At the TM level, NiIr2Si2 [P-3m1] shows an enthalpy of formation of -0.60 eV per atom.
At the rev-vdW-DF2 level, CuGaP2Se6 [P-31c] shows an enthalpy of formation of -0.17 eV per atom.